First-principles data

We ran r2SCAN-D4//ωB97X-D3(BJ) on the gas-phase dissociative ionization e⁻ + GeCpMe3 → GeCpMe2 + CH3⁺ + 2 e⁻ (remark: not checked against measurements) and found that its thermochemical reaction threshold ΔE(0 K) is 13.26 eV.
We ran ωB97M-V//ωB97X-D3(BJ) on the gas-phase DEA reaction AlOF2 + e⁻ → AlOF⁻ + F (remark: not checked against measurements) and found that its thermochemical reaction threshold ΔE(0 K) is 3.44 eV.
When the gas-phase DEA reaction ZnHCl + e⁻ → ZnH⁻ + Cl is calculated with ωB97M-V//ωB97X-D3(BJ) (remark: not checked against measurements), the thermochemical reaction threshold ΔE(0 K) is 3.82 eV.
We ran CCSD(T)//ωB97X-D3(BJ) on the gas-phase ion-pair formation e⁻ + SiCl2(NMe2) → SiCl2⁻ + NMe2⁺ + e⁻ (remark: not checked against measurements; a ground state's spin is unsure; the ion is taken intact, though it has a lower isomer) and found that its thermochemical reaction threshold ΔE(0 K) is 10.06 eV.
We ran B2GP-PLYP-D3(BJ)//ωB97X-D3(BJ) on the gas-phase dissociative ionization e⁻ + Hf(OMe)3(SMe) → Hf(OMe)2(SMe)⁺ + OCH3 + 2 e⁻ (remark: not checked against measurements) and found that its thermochemical reaction threshold ΔE(0 K) is 11.26 eV.
When the dissociative (e,2e) reaction of gas-phase WHCl5 leading to neutral WCl5 and the H⁺ ion is calculated with ωB97M-V//ωB97X-D3(BJ) (remark: not checked against measurements), the thermochemical reaction threshold ΔE(0 K) is 14.69 eV.
When the gas-phase dissociative electron attachment e⁻ + Si(vinyl)Cl2 → SiCl2 + C2H3⁻ is calculated with ωB97M-V//ωB97X-D3(BJ) (remark: not checked against measurements), the thermochemical reaction threshold ΔE(0 K) is 1.53 eV.
We ran PBE0-D3(BJ)//ωB97X-D3(BJ) on the dissociative (e,2e) reaction of gas-phase HfCl4(PH3) leading to neutral HfCl3(PH3) and the Cl⁺ ion (remark: not checked against measurements) and found that its thermochemical reaction threshold ΔE(0 K) is 17.99 eV.
We ran r2SCAN-D4//ωB97X-D3(BJ) on the electron-induced dipolar dissociation of gaseous C2F3Br into CFBr⁺ and CF2⁻ (parent molecule: bromotrifluoroethylene) (remark: not checked against measurements) and found that its thermochemical reaction threshold ΔE(0 K) is 12.90 eV.
When the reaction SnBr3(g) + e⁻ → SnBr2⁺(g) + Br⁻(g) + e⁻ is calculated with B2GP-PLYP-D3(BJ)//ωB97X-D3(BJ) (remark: not checked against measurements), the thermochemical reaction threshold ΔE(0 K) is 7.64 eV.
We ran PBE0-D3(BJ)//ωB97X-D3(BJ) on the gas-phase dissociative ionization e⁻ + BH(OEt) → B(OEt) + H⁺ + 2 e⁻ (remark: not checked against measurements) and found that its thermochemical reaction threshold ΔE(0 K) is 16.15 eV.
When the gas-phase dissociative ionization e⁻ + ZnCl(iPr-amd) → ZnCl⁺ + iPr-amd + 2 e⁻ (iPr-amd: N,N'-diisopropylacetamidinato) is calculated with ωB97M-V//ωB97X-D3(BJ) (remark: not checked against measurements), the thermochemical reaction threshold ΔE(0 K) is 12.68 eV.
We ran r2SCAN-D4//ωB97X-D3(BJ) on the gas-phase dissociative electron attachment e⁻ + GaMe3(CO) → GaMe2(CO) + CH3⁻ (remark: not checked against measurements) and found that its thermochemical reaction threshold ΔE(0 K) is 2.62 eV.
We ran B2GP-PLYP-D3(BJ)//ωB97X-D3(BJ) on the dissociative (e,2e) reaction of gas-phase TaF3 leading to neutral TaF2 and the F⁺ ion (remark: not checked against measurements; a ground state's spin is unsure) and found that its thermochemical reaction threshold ΔE(0 K) is 23.97 eV.
We ran B2GP-PLYP-D3(BJ)//ωB97X-D3(BJ) on the gas-phase DEA reaction GeHBr2 + e⁻ → GeBr2⁻ + H (remark: not checked against measurements) and found that its thermochemical reaction threshold ΔE(0 K) is -0.30 eV.
We ran CCSD(T)//ωB97X-D3(BJ) on the gas-phase dissociative electron attachment e⁻ + SiI(OMe)2 → Si(OMe)2 + I⁻ (remark: not checked against measurements) and found that its thermochemical reaction threshold ΔE(0 K) is -1.73 eV.
We ran CCSD(T)//ωB97X-D3(BJ) on the gas-phase dissociative electron attachment e⁻ + GeF3 → GeF2⁻ + F (remark: not checked against measurements) and found that its thermochemical reaction threshold ΔE(0 K) is 2.16 eV.
We ran PBE0-D3(BJ)//ωB97X-D3(BJ) on the gas-phase dissociative electron attachment e⁻ + Rh(NH2)(chd) → Rh(NH2)⁻ + chd (chd: 1,3-cyclohexadiene) (remark: not checked against measurements) and found that its thermochemical reaction threshold ΔE(0 K) is 2.22 eV.
When the dissociative (e,2e) reaction of gas-phase GaClI2 leading to neutral GaClI and the I⁺ ion is calculated with r2SCAN-D4//ωB97X-D3(BJ) (remark: not checked against measurements), the thermochemical reaction threshold ΔE(0 K) is 13.17 eV.
We ran B2GP-PLYP-D3(BJ)//ωB97X-D3(BJ) on the gas-phase dissociative ionization e⁻ + AuMe(C2H4) → Au(C2H4)⁺ + CH3 + 2 e⁻ (remark: not checked against measurements) and found that its thermochemical reaction threshold ΔE(0 K) is 10.06 eV.
We ran CCSD(T)//ωB97X-D3(BJ) on the gas-phase ion-pair formation e⁻ + AsH2Et → AsHEt⁺ + H⁻ + e⁻ (remark: not checked against measurements) and found that its thermochemical reaction threshold ΔE(0 K) is 10.35 eV.
When the gas-phase dissociative ionization e⁻ + GaMeI → GaI⁺ + CH3 + 2 e⁻ is calculated with r2SCAN-D4//ωB97X-D3(BJ) (remark: not checked against measurements), the thermochemical reaction threshold ΔE(0 K) is 10.00 eV.
We ran ωB97M-V//ωB97X-D3(BJ) on the NSi2H6⁻ + SiCl3 fragmentation channel in DEA to gaseous SiCl3(NSi2H6) (remark: not checked against measurements) and found that its thermochemical reaction threshold ΔE(0 K) is 2.04 eV.
When the gas-phase dissociative electron attachment e⁻ + AgCl(CNMe) → Ag(CNMe)⁻ (as loosely held pieces) + Cl (CNMe: methyl isocyanide) is calculated with B2GP-PLYP-D3(BJ)//ωB97X-D3(BJ) (remark: not checked against measurements), the thermochemical reaction threshold ΔE(0 K) is 3.21 eV.